Simulation summary

The (201) surface of KCuSnTe2 (space group Pnma) was studied in r2SCAN meta-GGA (remark: may be polar), where its surface energy per unit area equals 0.2 J/m².
tetragonal Ba<sub>2</sub>O(O<sub>2</sub>) (space group I4<sub>1</sub>/amd) was studied in HSEsol, where its calculated band gap E<sub>g</sub> equals 3.4 eV.
Within r2SCAN meta-GGA, tetragonal Ba<sub>2</sub>Sc<sub>8</sub>In<sub>2</sub>Ga<sub>2</sub>O<sub>3</sub> (space group I4/mmm) is found to have a magnetic moment of 0.0 μ_B/atom.
Cd2Sb3I (space group C2/c) was studied in r2SCAN+rVV10, where its K<sub>0</sub> equals 31 GPa.
tetragonal BaAl<sub>2</sub>C<sub>2</sub> (space group I4/mcm) was studied in r2SCAN meta-GGA, where its volume equals 19 Å^3/atom.
Within r2SCAN+rVV10, GaAl4N5 (space group P21) is found to have a K<sub>0</sub> of 210 GPa.
Within QSGW, TiS2 (space group R-3m) is found to have a smallest direct gap from quasiparticle self-consistent GW of 0.93 eV.
The (221) surface of cubic W<sub>2</sub>Be<sub>3</sub>Si (space group P4<sub>3</sub>32) was studied in r2SCAN meta-GGA, where its surface energy per unit area equals 2.6 J/m².